crystal & symmetry & system & method & shortest As···As pair distance d_min [Å] \\
\hline
B24C5As & Cm & middle pair & r2SCAN & 4.381 \\
Be13AsTe12 & P1 & far pair & r2SCAN+D3(BJ) & 6.763 \\
Pb4Cd2Sn2AsTe7 & P1 & close pair & PBEsol & 4.141 \\
Be25As2Te27 & R3m & far pair & r2SCAN & 6.996 \\
Nb6Sc4Ge5As & Cm & close pair & r2SCAN & 3.305 \\
Nb5AsTe2 & Pm & far pair & r2SCAN & 4.931 \\
Ge2Si13As & P1 & close pair & r2SCAN & 2.822 \\